Simulation summary

| crystal | symmetry | functional | atomic volume [Å^3/atom] |
|---|---|---|---|
| indium tin arsenide InSn₂As₂ | R3̄m | vdW-DF3-opt2 | 25.8 |